First-principles data

HSE06 predicts that Zn at the Al position in AlO6Pb2Ta (R-3) (1 in 4) (remark: doubtful: it includes the strain energy of another functional's geometry) has a substitution energy E_sub of 6.7 eV.
GGA-PBEsol predicts that Y substituting for Zr (15-fold site) in Zr3Pd2Zn7 (C2/m) (1 in 9) has a substitution energy E_sub of 0.0 eV.
GGA-PBEsol gives Al at the Hg position (site 2 of 2) in CdHg3Te8Zn4 (Pmm2) (1 in 6) a substitution energy E_sub of 0.2 eV.
BLYP gives In at the Cd position in As2Cd2Sr (P-3m1) (1 in 12) (remark: doubtful: it includes the strain energy of another functional's geometry) a substitution energy E_sub of 0.5 eV.
PET-OMat-S (machine-learned potential) gives W at the Sb position in As3Sb2TeY6 (P-1) (1 in 6) a substitution energy E_sub of 6.7 eV.
MACE-MPA-0 (machine-learned potential) gives Hf at the Sn position in Cu2MgSnTe4 (I-42m) (1 in 4) a substitution energy E_sub of -0.6 eV.
PET-OMat-S (machine-learned potential) gives Cd substituting for Mg in SrMgAl4 (P-3m1) (1 in 9) a substitution energy E_sub of 0.4 eV.
LDA gives As at the O position (next to 1 Sn) in Ruddlesden-Popper Ba2O4Sn (I4/mmm) (1 in 20) (remark: doubtful: it includes the strain energy of another functional's geometry) a substitution energy E_sub of 6.7 eV.
r²SCAN predicts that Zr at the Ca position in Ba2CaSr (F-43m) (1 in 8) has a substitution energy E_sub of 2.3 eV.
r2SCAN+D3(BJ)-ATM predicts that Ga substituting for Mg (site 2 of 2) in Mg2SnSiAs4 (I-4) (1 in 10) has a substitution energy E_sub of 1.8 eV.
r²SCAN gives Na at the Nb position in NbS (P-3m1) (1 in 18) a substitution energy E_sub of -0.6 eV.
TM predicts that Bi at the Ti position (next to 3 S and 3 Se) in Pt3S5Se5Ti2 (P1) (1 in 4) (remark: doubtful: it includes the strain energy of another functional's geometry) has a substitution energy E_sub of 3.7 eV.
HSE06 gives Pt at the Ge position (site 2 of 2) in GeS2 (Fdd2) (1 in 12) a substitution energy E_sub of 2.4 eV.
HSE06 gives Al at the Cd position in As3Cd2CsMg2 (Pmmm) (1 in 8) (remark: doubtful: it includes the strain energy of another functional's geometry) a substitution energy E_sub of 0.3 eV.
LDA gives Cl at the O position (next to 2 Bi and 1 In) in BiInO4 (Cmmm) (1 in 16) (remark: doubtful: it includes the strain energy of another functional's geometry) a substitution energy E_sub of 0.9 eV.
SevenNet-0 (machine-learned potential) gives Ti substituting for Y in YFeSi (P4/nmm) (1 in 8) a substitution energy E_sub of 0.1 eV.
r2SCAN+D3(BJ)-ATM+SOC predicts that Mg at the Ag position (next to 10 Ag and 2 Pd) in Ag7Pd2 (P-31m) (1 in 21) (remark: doubtful: it includes the strain energy of another functional's geometry) has a substitution energy E_sub of -0.5 eV.
PET-OMat-S (machine-learned potential) gives Li substituting for Nb in Nb3Se4 (P63/m) (1 in 12) a substitution energy E_sub of 0.2 eV.
PET-OMAD-S (machine-learned potential) gives Mg at the Ca position in Ca2In9La (P4/mmm) (1 in 4) a substitution energy E_sub of 1.4 eV.
MS-PBEl gives Ga at the Sn position in CaMn2O6Sn (R3) (1 in 4) (remark: doubtful: it includes the strain energy of another functional's geometry) a substitution energy E_sub of -0.1 eV.
optB88-vdW gives Hf at the Np position in NpSi3 (P4/mmm) (1 in 8) (remark: doubtful: it includes the strain energy of another functional's geometry) a substitution energy E_sub of 0.6 eV.
r2SCAN+rVV10 gives Cu substituting for Zn in LiNbO3-type ZnTiO3 (R3c) (1 in 8) a substitution energy E_sub of 2.2 eV.
rVV10 predicts that Nb at the Ta position (site 2 of 2) in MoO11Ta2W (R3m) (1 in 4) has a substitution energy E_sub of 0.7 eV.
r²SCAN gives Sr at the Ba position in BaCaSe3Zn (Cmcm) (1 in 6) a substitution energy E_sub of 0.4 eV.